Computed values

According to HSE, IrK₃F₈ (I4/mmm) has a calculated band gap of 4.64 eV.